Simulation summary

## α-quartz SiO2 (P3221), Ga on Si's site next to interstitial H, charge +1, spin 1/2, about C1 symmetry, nucleus: O with 2 Si at 1.58 to 1.64 Å, 2.56 Å from the atom with the most spin
DD-PBE0 on HSE06 geometries results
remark: HSE06, which gave the structure, may spread the hole too far
isotropic part of the ¹⁷O hyperfine tensor: -3.36 MHz
electron–nuclear dipolar coupling constant T for ¹⁷O (A∥ = A<sub>iso</sub> + 2T): -7.57 MHz
¹⁷O NQCC: -5.28 MHz
N↑ − N↓ in the atom's Voronoi cell: 0.037 electrons

## monoclinic HfO2 (P21/c), N on O's site, charge +2, spin 1/2, on the O site with 3 Hf at a mean 2.08 Å, about C1 symmetry, nucleus: O with 3 Hf at 2.06 to 2.15 Å, 2.6 Å from the atom with the most spin
PBEsol on HSE06 geometries results
isotropic part of the ¹⁷O hyperfine tensor: -4.60 MHz
electron–nuclear dipolar coupling constant T for ¹⁷O (A∥ = A<sub>iso</sub> + 2T): -7.02 MHz
N↑ − N↓ in the atom's Voronoi cell: 0.046 electrons